Simulation summary

| Crystal | Symmetry | Case | Functional | Remark | Result |
|---|---|---|---|---|---|
| N vacancy near the interface of Si3N4 deposited on the polar faces of GaN | - | 2.2 Å into the amorphous Si3N4 from interface 2, the N face, (000-1), of GaN against Si3N4, at a site bonded to 3 Si | DFT-r2SCAN | one site in one model; shallow levels aren't counted; a nearby site is lower; a lower state of another sort isn't counted; its rebonding leaves an atom further out short of a bond | most stable defect charge state with the Fermi energy at the valence-band maximum of GaN 3 e; lowest-energy charge state with the Fermi level at the GaN CBM 1 e |
| stibnite Sb2S3 | Pnma | Ag on Sb's site, on the 4c site with 6 S neighbours at a mean 2.84 Å | r2SCAN+rVV10 with HSE06 band edges | a lower state may be missing; less sure for a partly filled d or f shell; a charge may not be stable | (4-/2-) defect level above the top of the valence band 1.64 eV; (4-/2-) defect level below the bottom of the conduction band 0.19 eV |